Calculated properties

With r2SCAN on HSE06 geometries, we obtain for the N<sub>O</sub>-Hf<sub>Si</sub> associate in quartz (silica) [P3<sub>2</sub>21, no. 154] (charge +1, spin 1, about C1 symmetry, nucleus: O with 2 Si at 1.60 to 1.62 Å, 2.62 Å from the atom with the most spin) (remark: in a test radical the isotropic part was over 25% off the all-electron value) an isotropic ¹⁷O hyperfine constant A<sub>iso</sub> of -10.8 MHz and a ¹⁷O anisotropic hfi parameter (A∥ − a)/2 of -2.93 MHz.
With r2SCAN on HSE06 geometries, we obtain for the V<sub>O</sub>-Hf<sub>La</sub> associate in hexagonal lanthanum oxide (charge 0, spin 1/2, on the O site with 4 La at a mean 2.39 Å, about Cs symmetry, nucleus: O with 1 Hf at 2.04 Å and 3 La at 2.38 to 2.47 Å, 2.45 Å from the atom with the most spin, mean of 2 alike) (remark: this charge is never the stable one; in a test radical the isotropic part was over 25% off the all-electron value) an isotropic ¹⁷O hyperfine constant A<sub>iso</sub> of -2.82 MHz and a ¹⁷O anisotropic hfi parameter (A∥ − a)/2 of -3.65 MHz.
With PBEsol on HSE06 geometries, we obtain for Y on Hf's site in HfO2 [Pca21] (charge 0, spin 1/2, about C1 symmetry, nucleus: O with 2 Hf at 2.02 to 2.13 Å and 1 Y at 2.43 Å, 2.34 Å from the atom with the most spin) (remark: a lower, rearranged state exists; the defect's images may have set the spin's place; the electron may be partly the host's own) an isotropic ¹⁷O hyperfine constant A<sub>iso</sub> of -23.7 MHz, a ¹⁷O anisotropic hfi parameter (A∥ − a)/2 of -49.9 MHz, an oxygen-17 quadrupole coupling constant (QCC) of -4.89 MHz and a local spin population from Voronoi analysis of 0.326 electrons.
Calculations on the Ca<sub>Al</sub>-C<sub>Al</sub> associate in alpha-alumina (charge -3, spin 1/2, about C1 symmetry, nucleus: O with 3 Al at 1.75 to 1.83 Å, 2.4 Å from the atom with the most spin) with HSE06 yield an isotropic ¹⁷O hyperfine constant A<sub>iso</sub> of -53.1 MHz, a ¹⁷O anisotropic hfi parameter (A∥ − a)/2 of -10.1 MHz, an oxygen-17 quadrupole coupling constant (QCC) of 3.46 MHz, a η of 0.58, a local spin population from Voronoi analysis of 0.062 electrons and a N<sub>s</sub>↑ − N<sub>s</sub>↓ in the atom's PAW sphere of 0.006 electrons.
With DD-PBE0 on HSE06 geometries, we obtain for the V<sub>O</sub>-Nb<sub>Zr</sub> associate in monoclinic zirconia [P2<sub>1</sub>/c, no. 14] (charge -1, spin 1, on the O site with 4 Zr at a mean 2.21 Å, about C1 symmetry, nucleus: O with 3 Zr at 2.14 to 2.23 Å and 1 Nb at 2.25 Å, 2.25 Å from the atom with the most spin) an isotropic ¹⁷O hyperfine constant A<sub>iso</sub> of 1.37 MHz, a ¹⁷O anisotropic hfi parameter (A∥ − a)/2 of 1.34 MHz, an oxygen-17 quadrupole coupling constant (QCC) of -1.17 MHz and a local spin population from Voronoi analysis of 0.061 electrons.
With PBEsol on HSE06 geometries, we obtain for Zn on Hf's site in HfZrO4 [Pc] (polar orthorhombic phase, Hf and Zr in alternate (001) planes, charge -1, spin 1/2, about C1 symmetry, nucleus: O with 2 Zr at 2.05 to 2.14 Å and 1 Hf at 2.15 Å, 2.77 Å from the atom with the most spin) (remark: this charge is never the stable one) an isotropic ¹⁷O hyperfine constant A<sub>iso</sub> of -4.10 MHz, a ¹⁷O anisotropic hfi parameter (A∥ − a)/2 of -4.96 MHz, an oxygen-17 quadrupole coupling constant (QCC) of 1.94 MHz and a local spin population from Voronoi analysis of 0.030 electrons.
With r2SCAN on HSE06 geometries, we obtain for the V<sub>Si</sub>-Ti<sub>Hf</sub> associate in hafnon (hafnium silicate) (charge -3, spin 1/2, about Cs symmetry, nucleus: O with 1 Si at 1.62 Å and 2 Hf at 2.26 to 2.27 Å, 2.21 Å from the atom with the most spin) (remark: in a test radical the isotropic part was over 25% off the all-electron value) an isotropic ¹⁷O hyperfine constant A<sub>iso</sub> of -86.3 MHz and a ¹⁷O anisotropic hfi parameter (A∥ − a)/2 of -15.3 MHz.
Calculations on Ga<sub>Mg</sub> in magnesium oxide (MgO) (charge 0, spin 1/2, about Oh symmetry, nucleus: O with 6 Mg at 2.10 to 2.11 Å, 3.64 Å from the atom with the most spin, mean of 8 alike) with HSE06 (remark: this charge is never the stable one) yield an isotropic ¹⁷O hyperfine constant A<sub>iso</sub> of -4.86 MHz, a ¹⁷O anisotropic hfi parameter (A∥ − a)/2 of -0.22 MHz, an oxygen-17 quadrupole coupling constant (QCC) of 0.01 MHz, a local spin population from Voronoi analysis of 0.001 electrons and a N<sub>s</sub>↑ − N<sub>s</sub>↓ in the atom's PAW sphere of 0.001 electrons.
With r2SCAN on HSE06 geometries, we obtain for Tc on Ti's site in rutile TiO2 [P42/mnm] (charge -2, spin 3/2, about Cs symmetry, nucleus: O with 2 Ti at 1.86 to 1.95 Å and 1 Tc at 2.06 Å, 2.06 Å from the atom with the most spin, mean of 2 alike) (remark: this charge is never the stable one; in a test radical the isotropic part was over 25% off the all-electron value) an isotropic ¹⁷O hyperfine constant A<sub>iso</sub> of -2.66 MHz and a ¹⁷O anisotropic hfi parameter (A∥ − a)/2 of -1.62 MHz.
With r2SCAN on HSE06 geometries, we obtain for O on N's site next to Ti on Al's site in wurtzite AlN [P63mc] (charge 0, spin 1, about Cs symmetry, nucleus: O with 3 Al at 1.86 to 1.89 Å and 1 Ti at 2.16 Å, part of the defect, 2.16 Å from the atom with the most spin) (remark: in a test radical the isotropic part was over 25% off the all-electron value) an isotropic ¹⁷O hyperfine constant A<sub>iso</sub> of -2.92 MHz and a ¹⁷O anisotropic hfi parameter (A∥ − a)/2 of 1.72 MHz.
With DD-PBE0 on HSE06 geometries, we obtain for Al on Y's site in cubic Y2O3 [Ia-3] (charge +1, spin 1/2, on the Y site with 6 O at a mean 2.28 Å, about C1 symmetry, nucleus: O with 4 Y at 2.23 to 2.36 Å, 2.76 Å from the atom with the most spin) an isotropic ¹⁷O hyperfine constant A<sub>iso</sub> of -13.3 MHz, a ¹⁷O anisotropic hfi parameter (A∥ − a)/2 of -10.8 MHz, an oxygen-17 quadrupole coupling constant (QCC) of 1.00 MHz and a local spin population from Voronoi analysis of 0.060 electrons.
With DD-PBE0 on HSE06 geometries, we obtain for Ag on Zn's site next to N on O's site in wurtzite ZnO [P63mc] (charge -1, spin 1/2, about C3v symmetry, nucleus: O with 4 Zn at 1.95 to 1.99 Å, 3.29 Å from the atom with the most spin, mean of 6 alike) an isotropic ¹⁷O hyperfine constant A<sub>iso</sub> of 1.69 MHz, a ¹⁷O anisotropic hfi parameter (A∥ − a)/2 of -0.18 MHz, an oxygen-17 quadrupole coupling constant (QCC) of -0.34 MHz and a local spin population from Voronoi analysis of -0.001 electrons.
Calculations on the Mg<sub>Ga</sub>-Fe<sub>Ga</sub> associate in monoclinic gallium oxide (charge 0, spin 2, on the Ga site with 6 O at a mean 2.00 Å and the Ga site with 6 O at a mean 2.00 Å, about C1 symmetry, nucleus: O with 2 Ga at 1.83 to 1.84 Å and 1 Fe at 1.97 Å, 1.97 Å from the atom with the most spin) with PBEsol on HSE06 geometries yield an isotropic ¹⁷O hyperfine constant A<sub>iso</sub> of -25.0 MHz, a ¹⁷O anisotropic hfi parameter (A∥ − a)/2 of -2.25 MHz, an oxygen-17 quadrupole coupling constant (QCC) of 5.34 MHz and a local spin population from Voronoi analysis of 0.170 electrons.
Calculations on Cd<sub>Ti</sub> in antiferrodistortive strontium titanate (charge -1, spin 1/2, about C1 symmetry, nucleus: O with 2 Ti at 1.89 to 2.06 Å and 2 Sr at 2.72 to 2.74 Å, 2.69 Å from the atom with the most spin) with PBEsol on HSE06 geometries (remark: this charge is never the stable one; some of the distortion may be the host's own) yield an isotropic ¹⁷O hyperfine constant A<sub>iso</sub> of -6.68 MHz, a ¹⁷O anisotropic hfi parameter (A∥ − a)/2 of -10.7 MHz and a local spin population from Voronoi analysis of 0.070 electrons.
Calculations on Pd on Ge's site in rutile GeO2 [P42/mnm] (charge -1, spin 1/2, about C2h symmetry, nucleus: O with 2 Ge at 1.80 Å and 1 Pd at 2.08 Å, 2.08 Å from the atom with the most spin, mean of 2 alike) with HSE06 yield an isotropic ¹⁷O hyperfine constant A<sub>iso</sub> of -141 MHz, a ¹⁷O anisotropic hfi parameter (A∥ − a)/2 of -16.5 MHz, an oxygen-17 quadrupole coupling constant (QCC) of 7.61 MHz, a η of 0.47, a local spin population from Voronoi analysis of 0.103 electrons and a N<sub>s</sub>↑ − N<sub>s</sub>↓ in the atom's PAW sphere of 0.016 electrons.